First-principles data

HSE06 hybrid DFT run on MgYCu2 (Fm-3m), (110) surface, 11.6 Å film finished: electronic density of states near the Fermi level (within about 0.2 eV) = 0.645 states/eV per atom